DFT results

Calculations on RhAs deposited on ZnTe(110) with r²SCAN yield an interface energy of 0.86 J/m².